compound & case & functional & remark & result \\
\hline
a regular Al-Sn bond near the interface of amorphous Al2O3 on SnO(001) & 0.7 Å into the SnO from interface 1, total charge 0, reaction: Al-Sn + HF → Al-F + H-Sn & RPBE & one path at one site in one model; may include a change elsewhere in the stack; not checked against measurements & initial-state energy, E$_{IS}$, with the lone neutral site and HF in the gas phase as the energy zero 0.11 eV \\
a regular Si-O bond near the interface of SiO2 on Si(001) & 0.7 Å into the amorphous SiO2 from interface 1, total charge 0, reaction: among the atoms of Si-O + HF, a step that breaks F-H and forms Si-F and O-H & RPBE & one path at one site in one model; the reactants have a lower arrangement; not checked against measurements & initial-state energy, E$_{IS}$, with the lone neutral site and HF in the gas phase as the energy zero 0.59 eV \\
regular silicon-oxygen bond near the interface of amorphous La$_{2}$O$_{3}$ on amorphous SiO$_{2}$ & 2.7 Å into the amorphous SiO2 from interface 1, total charge 0, reaction: among the atoms of Si-O + HF, a step that breaks La-F, La-O, La-O, La-O, La-F, O-Si and O-H and forms La-O, La-O, La-O, La-O, La-H, O-H and Si-F & r2SCAN+rVV10 & one path at one site in one model; may include a change elsewhere in the stack; not checked against measurements & initial-state energy, E$_{IS}$, with the lone neutral site and HF in the gas phase as the energy zero -1.70 eV; E$_{FS}$ relative to neutral site + HF(g) -1.09 eV \\
regular Hf-O bond near the interface of orthorhombic Hf$_{0.5}$Zr$_{0.5}$O$_{2}$(100) on amorphous SiO$_{2}$ & 0.2 Å into the orthorhombic Hf0.5Zr0.5O2 from interface 1, total charge 0, reaction: among the atoms of Hf-O + HF, a step that breaks Zr-O, Hf-O, Hf-O, Hf-O, Si-O and F-H and forms Zr-O, Hf-O, Hf-O, Si-F and O-H & DFT-r2SCAN & one path at one site in one model; an end point may not be fully relaxed; not checked against measurements & initial-state energy, E$_{IS}$, with the lone neutral site and HF in the gas phase as the energy zero -0.45 eV \\
regular Si-Ge bond near the interface of SiO2 on Ge(001) & 0.2 Å into the amorphous SiO2 from interface 2, total charge 0, reaction: Si-Ge + HF → Si-F + H-Ge & r2SCAN+rVV10 & one path at one site in one model; an end point may not be fully relaxed; the path dips below its start; not checked against measurements & initial-state energy, E$_{IS}$, with the lone neutral site and HF in the gas phase as the energy zero -0.38 eV \\
unbroken Si-O bond near the interface between amorphous SiO$_{2}$ and β-Ga$_{2}$O$_{3}$(-201) & 1.7 Å into the amorphous SiO2 from interface 1, total charge 0, reaction: Si-O + HF → Si-F + H-O & RPBE & one path at one site in one model; the bonds that change differ from those named; an end point may not be fully relaxed; the reactants have a lower arrangement; not checked against measurements & initial-state energy, E$_{IS}$, with the lone neutral site and HF in the gas phase as the energy zero 0.57 eV \\
V_O near the SiO$_{2}$/Si$_{0.75}$Ge$_{0.25}$(001) interface, Si$_{0.75}$Ge$_{0.25}$ strained to Si & 2.0 Å into the amorphous SiO2 from interface 1, total charge 0, reaction: Si-Si + HF → Si-F + H-Si & DFT-r2SCAN & one path at one site in one model; may include a change elsewhere in the stack; not checked against measurements & initial-state energy, E$_{IS}$, with the lone neutral site and HF in the gas phase as the energy zero -0.21 eV; transition-state energy relative to the isolated neutral site and gas-phase HF 0.84 eV; E$_{FS}$ relative to neutral site + HF(g) -1.70 eV \\
near-interface O vacancy in Si$_{4}$O$_{5}$N$_{2}$/Si(001) & 0.8 Å into the amorphous Si4O5N2 from interface 1, total charge 0, reaction: among the atoms of Si-Si + HF, a step that breaks F-H and forms Si-F and Si-H & RPBE & one path at one site in one model; an end point may not be fully relaxed; may include a change elsewhere in the stack; not checked against measurements & initial-state energy, E$_{IS}$, with the lone neutral site and HF in the gas phase as the energy zero 0.95 eV \\